formula & system & functional & remark & transition level above valence band of In0.5Ga0.5As (+3/+2) [eV] \\
\hline
interface-adjacent As vacancy in the Al2O3/In0.5Ga0.5As(001) heterostructure with a cation-terminated In0.5Ga0.5As surface & in In0.5Ga0.5As, 1.9 Å from Al2O3/In0.5Ga0.5As interface 2, lower cation-terminated In0.5Ga0.5As(001) face, site coordinated by 2 Ga and 2 In & TASK & one site in one model; a metastable level in HSE06; the defect moves or rebonds away from this site; the same calculation in HSE06 missed its lab check & 0.23 \\